First-principles data

| Compound | Symmetry | Case | Theory | Remark | Result |
|---|---|---|---|---|---|
| gas-phase reaction SeMe(nPr) → SeMe + nPr | - | - | ωB97M(2)//PBE0-D3(BJ) | - | bond dissociation enthalpy (BDE) at 298 K 264.2 kJ/mol |
| the third transition state in the aqueous cleavage of the Si-Si bond of Si(OH)F-Si on an edge of a ten-atom cage cut from silicon and capped with H, as on a (100) face (a cluster model of silicon) by HF2⁻ | - | 3 further explicit waters, etchant at 1 mol/L, associative path; at this point: H transfer | ωB97M-V/SMD//B3LYP-D4 | - | net atomic charge of the silicon centre from intrinsic atomic orbitals 1.65 e; partial charge on the leaving silicon from intrinsic atomic orbital analysis -0.27 e |
| α-Al₂O₃ | R3̄c | Taᵢ, charge +3, atom: Ta with 6 O at 1.90 to 2.31 Å, part of the defect | r2SCAN ΔSCF | such values missed their lab check, which had only other elements; the frozen core may make Ta's shifts 10 to 20% too large | Ta 4f XPS chemical shift vs. Ta on the Al site (q = +2) -2.42 eV; initial-state component of the Ta 4f XPS chemical shift, referenced to tantalum substituting for aluminum in the +2 charge state -2.46 eV; Ta 4f XPS shift due to final-state effects (referenced to tantalum substituting for aluminum in the +2 charge state) 0.04 eV |
| Si | - | Ga_Si–Ga_Si pair, in its lowest form at each charge | hybrid DFT (HSE06) | - | change in charged-state formation energy at E_F = VBM, q = -1, hydrostatic ΔV/V = -1.5% 68 meV; change in charged-state formation energy at E_F = VBM, q = -1, hydrostatic ΔV/V = +1.5% -70 meV; change in defect formation energy at -2% biaxial strain in the (001) plane, most favorable orientation, charge state -1, Fermi level at the VBM -13 meV; change in defect formation energy at +2% biaxial strain in the (001) plane, most favorable orientation, charge state -1, Fermi level at the VBM -309 meV; formation enthalpy change of the defect in charge state -1 with uniaxial loading along [110] to -1% strain, preferred orientation, Fermi energy at the valence-band edge -78 meV; formation enthalpy change of the defect in charge state -1 with uniaxial loading along [110] to +1% strain, preferred orientation, Fermi energy at the valence-band edge -91 meV |
| amorphous InGaZnO4 | - | In atom (bonded to 6 O at 2.05 to 2.34 Å), defect-free, quenched sample 5 | HSE06 on r2SCAN geometries | such values missed their lab check, which had only other elements; a learned potential made the glass; the sign means little, as η is near 1 | C_Q(¹¹⁵In) -283 MHz |
| gaseous RhH(PF3)4⁻ | - | doublet, anion of: hydridotetrakis(trifluorophosphine)rhodium | ωB97X-D3(BJ) | - | internuclear separation R(Rh–H) 1.639 angstrom; min. Rh-P distance (centre to ligand) 2.164 angstrom; longest center-to-ligand Rh–P distance 2.488 angstrom; min ∠H-Rh-P 84 degrees; ∠(H–Rh–P)_max 179 degrees; min ∠P-Rh-P 95 degrees |
| step Nb(CH₃O)₂* + H* → Nb(CH₃O)* + CH₃OH* on NbSi₂(101̄2) with Si termination | - | - | RPBE//rev-vdW-DF2 | a lower path, on which other bonds change too, may exist; only an estimate, as no saddle converged | activation energy E_a (reference: reactants adsorbed separately) 1.92 eV |
| transition state of the gas-phase protolysis Si(CH3)3(N(CH3)2) + HI → SiI(CH3)3 + HN(CH3)2 | - | singlet path, step 2 of 2 | ωB97X-D3(BJ) | - | absolute value of the imaginary frequency 103 1/cm; total Hirshfeld charge of the reactant 1 fragment 0.20 e |